DFT results

optB88-vdW//rev-vdW-DF2 run on dissociation of adsorbed CH3CH2OH into adsorbed CH3CHOH and H on Mo(110) with 2.3 preadsorbed Cp ligands per nm², surface cell area 1.75 nm² (remark: the same calculation in rev-vdW-DF2 missed its lab check on clean surfaces' barriers; the clean surface's cell may differ in width) finished: transition-state destabilisation relative to the clean surface, both energies referenced to the gas (positive = less stable) = 0.29 eV
r2SCAN+rVV10//rev-vdW-DF2 run on H2O2* dissociation to OOH* and H* on the Ir(111) surface with 1.9 preadsorbed EtCp ligands per nm², surface cell area 1.61 nm² (remark: the same calculation in rev-vdW-DF2 missed its lab check on clean surfaces' barriers; it binds differently on the clean surface; the clean surface's cell may differ in width) finished: transition-state destabilisation relative to the clean surface, both energies referenced to the gas (positive = less stable) = -0.27 eV